Calculated properties

CsKAu2 (P4/mmm); AM05; formation energy referenced to the Pm3̄m phases of CsAu and KAu 24.06 meV/atom
Y6Al2N (Fm-3m), (111) surface, 21.9 Å film; r2SCAN+SOC; electronic DOS in a window of about ±0.2 eV centered on the Fermi energy 0.867 states/eV per atom
La₂PdRh₂, thin (100)-oriented layer, film thickness ~9 Å, plane indexed on the ordered lattice; HSE06 hybrid DFT; electronic DOS in a window of about ±0.2 eV centered on the Fermi energy 0.444 states/eV per atom
NaSnBr3, Cl substituting for Br (next to 3 Na and 3 Sn) in a sheet, 1 in 12; DFT (PBEsol); energy of substitution -0.20 eV